* Ag15CuCd8Ge8Se32 (P1), (10-1) surface: DFT-r2SCAN surface energy σ 0.34 J m⁻²
* GeNb₄S₃Ta₁₄W₆ (P4mm, No. 99): DFT-PBEsol crystallographic density Dx 14.83 g/cm^3, E_compound − E_competing phases 39 meV atom⁻¹, electronic DOS g(EF) 0.65 per eV per atom
* SrIr4Zn8 (I4/mmm), (101) surface: DFT-r2SCAN surface energy σ 1.47 J m⁻²
* Ti2V4Ge3C4 (P-6m2): DFT-r2SCAN crystallographic density Dx 6.12 g/cm^3, E_compound − E_competing phases 32 meV atom⁻¹, cohesion energy 6.00 eV atom⁻¹, electronic DOS g(EF) 0.44 per eV per atom
* LiZn2InTe4 (I-4), Na on Zn's site: the study of a defect (r2SCAN, against HSE06's band edges) defect formation energy E_f (EF at midgap, most favorable chemical potentials) 0.60 eV
* γ-InSe: r2SCAN+rVV10 modulus of rigidity 16 GPa, modulus of elasticity 40 GPa
* Mg₂₃Y₆ (Fm3̄m, No. 225): DFT-r2SCAN bulk modulus B 44 GPa
* B₄C (Cm, No. 8): DFT-r2SCAN bulk modulus B 246 GPa; vs experiment: B4C (R-3m): bulk modulus = 247 GPa
* BaCaH₆Mg (R3, No. 146): DD-RSH-CAM with spin-orbit coupling theoretical DD-RSH-CAM direct–fundamental gap difference Eg,dir − Eg 0.08 eV
* La₂N₃Ti (Immm, No. 71), (103) slab: DFT-r2SCAN IP 2.88 eV
* Al₂Mg₃N₈Si₃ (P2₁, No. 4): r2SCAN+rVV10 modulus of rigidity 109 GPa, modulus of elasticity 275 GPa
* O₅PaV (Pba2, No. 32): DFT-r2SCAN net spin moment 0.00 μB/atom
* CoGa₂Zr (I4mm, No. 107): DFT-r2SCAN (remark: the magnetic order is undecided) net spin moment 0.00 μB/atom
* O₈Pb₂Ti₃ (C2/m, No. 12): an optimally tuned hybrid (PBE-based) optimally tuned short-range exact-exchange fraction 19.1 %, spatial spread of the Wannier orbital on which the hybrid functional is tuned 1.49 Å²
* RaMgSi (P4/nmm): DFT-r2SCAN net spin moment 0.00 μB/atom
* Pt₄Si₄Ti₃V (P4̄3m, No. 215): DFT-r2SCAN modulus of rigidity 74 GPa, modulus of elasticity 194 GPa
* Al₁₂CoIr₂La₁₂Ni₉ (P31m, No. 157): r2SCAN+rVV10 crystallographic density Dx 6.86 g/cm^3, E_compound − E_competing phases 51 meV atom⁻¹, cohesion energy 4.97 eV atom⁻¹, electronic DOS g(EF) 0.57 per eV per atom
* BPd₄ (P6₃/mmc, No. 194): DFT-r2SCAN cell volume per atom 13.8 Å^3/atom
* NbO₅V (P4/n, No. 85): r2SCAN+U+rVV10 bulk modulus B 51 GPa
* Al₅As₉Be₂Si₂ (C222, No. 21): DFT-HSE06 ΔHf -0.45 eV atom⁻¹
* LuNbO₄ (C2/m, No. 12): DFT-HSE06 theoretical electronic band gap 4.89 eV
* Zn12As7Te2 (C2/m), (011) surface: DFT-r2SCAN (remark: perhaps lowered by a distortion) surface energy σ 0.38 J m⁻²
* Li2(NH3)2AsH (C2), (001) surface: band alignment in G0W0 (on r2SCAN's bands) ionisation energy of the most stable surface (G₀W₀) 4.09 eV, G0W0 electron affinity 0.39 eV
* Mg₄PoSe₃ (R3m, No. 160): DFT-HSE06 theoretical electronic band gap 1.55 eV
* As₁₂Ga₂₃P₁₁Si₂ (P3m1, No. 156): DFT-HSE06 theoretical electronic band gap 1.35 eV
* O₁₁Sr₂V₂Zr₂ (R32, No. 155): DFT-r2SCAN EST (electron) 0.82 eV, electron polaron level below the CBM 1.97 eV, small electron polaron binding energy on a metal or metalloid site 0.82 eV
* Cd₂HgPt (Fm3̄m, No. 225): r2SCAN+rVV10 crystallographic density Dx 13.83 g/cm^3, E_compound − E_competing phases 116 meV atom⁻¹, cohesion energy 2.52 eV atom⁻¹, electronic DOS g(EF) 0.28 per eV per atom
* BiGaO₃ (R3̄c, No. 167): DFT-r2SCAN cell volume per atom 11.6 Å^3/atom
* As₂Ca₇Si₂ (Fd3̄m, No. 227): r2SCAN+rVV10 net spin moment 0.00 μB/atom
* MnFe5Si4 (R-3m): DFT-r2SCAN modulus of rigidity 153 GPa, modulus of elasticity 379 GPa
* Li₆O₇Si₂ (R3̄, No. 148): DFT-r2SCAN theoretical electronic band gap 5.46 eV
* GeS₂ (P4₂/nmc, No. 137): DFT-r2SCAN clamped-ion permittivity ε∞ computed with the r2SCAN functional 5.63